[rev-vdW-DF2//r2SCAN+rVV10] HBr-treated TiO₂ anatase (001) (bare before treatment, 7.0 HBr/nm² adsorbed), removal of one surface atom as H2O(g), 1.28 nm² surface cell (remark: not checked against measurements; a rebuilt layer, which a real surface needn't reach; an upper bound; the starting surface has a lower form): energy cost of removal at the easiest site found, with any ligands abstracted from the surface = 1.00 eV
[RPBE//rev-vdW-DF2] the reaction MoO2(acac)2* → MoO2(CH3C(O)CC(CH3)O)(acac)* + H* on Mo(110) precovered with 24.0 B per nm², 1.75 nm² cell, acac: acetylacetonate (remark: the barrier may be too high, as the path starts above the reactants' lowest state; the search may have missed a lower arrangement of the layer): Ea,app (from the gas-phase reactant) = 0.82 eV